Calculated properties

MgHf3N4 [Pm-3m], +1.2% shear strain between [001] and [110]
functional: DFT (PBEsol)
remark: without LO-TO splitting
top optical phonon: 545 cm⁻¹

Ti2Pt2NiCuAl2 [P-4m2], at 2.5 GPa
functional: PET-OMat-S (machine-learned potential)
remark: without LO-TO splitting
top optical phonon: 325 cm⁻¹

scandium gallium nitride (ScGaN2) [R-3m, No. 166], +1% strain applied along the [0001] axis
functional: r2SCAN meta-GGA
remark: without LO-TO splitting
top optical phonon: 652 cm⁻¹

ScGa2AlN4 [I-4]
functional: DFT (PBEsol)
remark: without LO-TO splitting
top optical phonon: 661 cm⁻¹